First-principles data

[r2SCAN+rVV10] tetragonal Ba8As5Cl [I-4]: shear elastic modulus = 19 GPa, Young's modulus = 48 GPa
[DFT (r2SCAN)] SmThN2 [R-3m]: shear elastic modulus = 98 GPa, Young's modulus = 246 GPa
[r2SCAN+U] tetragonal CaThV2O8 [I-4m2]: shear elastic modulus = 43 GPa, Young's modulus = 115 GPa
[DFT (r2SCAN)] orthorhombic BaCu3O4 [Cmmm]: shear elastic modulus = 41 GPa, Young's modulus = 106 GPa
[DFT (r2SCAN)] La2Zn6Ge3 [P-62m]: shear elastic modulus = 57 GPa, Young's modulus = 139 GPa
[r2SCAN+rVV10] IrTe2 [C2/m]: shear elastic modulus = 55 GPa, Young's modulus = 141 GPa
[DFT (r2SCAN)] CsCl-type TmCd: shear elastic modulus = 34 GPa, Young's modulus = 86 GPa
[r2SCAN+rVV10] Cd4Te3Se [P-43m]: shear elastic modulus = 14 GPa, Young's modulus = 37 GPa
[r2SCAN+rVV10] NbBr2 [C2/m]: shear elastic modulus = 13 GPa, Young's modulus = 33 GPa
[r2SCAN+rVV10] monoclinic RbCr3O8 [C2/m]: shear elastic modulus = 23 GPa, Young's modulus = 57 GPa
[DFT (r2SCAN)] hexagonal NbSn [P63/mmc]: shear elastic modulus = 41 GPa, Young's modulus = 109 GPa
[DFT (r2SCAN)] orthorhombic Hf2ZrSb [Cmcm]: shear elastic modulus = 35 GPa, Young's modulus = 94 GPa
[DFT (r2SCAN)] hexagonal Hf4GaAlC2 [P-6m2]: shear elastic modulus = 113 GPa, Young's modulus = 269 GPa
[r2SCAN+U] triclinic Mn2FeWO6 [P1]: shear elastic modulus = 53 GPa, Young's modulus = 142 GPa
[r2SCAN+U] rhombohedral BaSr2V2O8 [R-3m]: shear elastic modulus = 40 GPa, Young's modulus = 103 GPa
[DFT (r2SCAN)] rhombohedral CsBiTe2 [R-3m]: shear elastic modulus = 15 GPa, Young's modulus = 38 GPa
[DFT (r2SCAN)] TiCu3Al2 [P63/mmc]: shear elastic modulus = 67 GPa, Young's modulus = 174 GPa
[DFT (r2SCAN)] kotoite-type Mg3(BO3)2: shear elastic modulus = 86 GPa, Young's modulus = 213 GPa
[DFT (r2SCAN)] hercynite (FeAl2O4): shear elastic modulus = 84 GPa, Young's modulus = 222 GPa; vs observed: shear modulus 84.5 GPa (hercynite, spinel, single crystal, 298 K)
[DFT (r2SCAN)] MnGa [R-3m]: shear elastic modulus = 55 GPa, Young's modulus = 135 GPa
[DFT (r2SCAN)] Hf5Ge3 [P63/mcm]: shear elastic modulus = 82 GPa, Young's modulus = 206 GPa
[r2SCAN+D4] orthorhombic LaSe2S [Cmcm]: shear elastic modulus = 28 GPa, Young's modulus = 72 GPa
[r2SCAN+rVV10] tetragonal LiY3Te4 [I4/mmm]: shear elastic modulus = 32 GPa, Young's modulus = 82 GPa
[DFT (r2SCAN)] tetragonal LiPdCu [P4mm]: shear elastic modulus = 32 GPa, Young's modulus = 87 GPa
[r2SCAN+rVV10] triclinic Sn(SCN)2 [P-1]: shear elastic modulus = 8 GPa, Young's modulus = 21 GPa
[DFT (PBEsol)] Mg2IrSn [P63/mmc]: shear elastic modulus = 47 GPa, Young's modulus = 122 GPa
[r2SCAN+U] monoclinic Li3Ni2SbO6 [C2/m]: shear elastic modulus = 71 GPa, Young's modulus = 179 GPa
[DFT (r2SCAN)] triclinic Be8MnAl7Si8N24 [P1]: shear elastic modulus = 149 GPa, Young's modulus = 362 GPa
[r2SCAN+rVV10] gamma-MoC [P-6m2]: shear elastic modulus = 258 GPa, Young's modulus = 628 GPa
[r2SCAN+rVV10] monoclinic BiSc3S6 [P21/m]: shear elastic modulus = 38 GPa, Young's modulus = 99 GPa
[DFT (r2SCAN)] monoclinic TlIn3S5 [C2/m]: shear elastic modulus = 17 GPa, Young's modulus = 44 GPa
[DFT (r2SCAN)] tetragonal Pr2VO4(AsO4) [I-4m2]: shear elastic modulus = 42 GPa, Young's modulus = 112 GPa